Simulation summary

1. Pd4AgO8 (No. 12): MACE-MPA-0 (machine-learned potential) heat of formation -0.45 eV atom⁻¹
2. Y2ZrSb3 (No. 139): HSE06 (remark: doubtful: it includes the strain energy of another functional's geometry) heat of formation -1.14 eV atom⁻¹
3. BaCaRu3O10 (No. 8): PBEsol (remark: doubtful) heat of formation -1.59 eV atom⁻¹
4. HgZn4SeS3Te (Pm): optB88-vdW (remark: doubtful: it includes the strain energy of another functional's geometry) heat of formation -0.71 eV atom⁻¹
5. K2VBr6 (No. 225): r²SCAN+D3(BJ)-ATM heat of formation -1.60 eV atom⁻¹
6. PtV2Se6 (No. 12), nanosheet, 1 layer: r²SCAN+D3(BJ) heat of formation -0.58 eV atom⁻¹
7. TaMnFeSn (F-43m): r²SCAN+rVV10 heat of formation 0.02 eV atom⁻¹
8. Y5ScRh3Pd3 (No. 44): r²SCAN heat of formation -0.90 eV atom⁻¹
9. RhNiZn2 (No. 225): r²SCAN heat of formation -0.37 eV atom⁻¹
10. ZrTi3Co4Ni4Zn4 (No. 23): r²SCAN heat of formation -0.31 eV atom⁻¹
11. Nb4AuSiC2 (P-6m2): MACE-MPA-0 (machine-learned potential) heat of formation -0.51 eV atom⁻¹
12. W8Ru (No. 139): PET-MAD-S 1.6 (machine-learned potential) heat of formation 0.04 eV atom⁻¹
13. Pb6Se5Te (No. 12): PBEsol heat of formation -0.50 eV atom⁻¹
14. Zn2CuAl2Te6 (No. 1): GAM (remark: doubtful: it includes the strain energy of another functional's geometry) heat of formation -0.03 eV atom⁻¹
15. BSi2P (No. 122): SevenNet-l3i5 (machine-learned potential) heat of formation -0.09 eV atom⁻¹
16. Gd2B3C2 (Cmmm): MACE-MPA-0 (machine-learned potential) heat of formation -0.53 eV atom⁻¹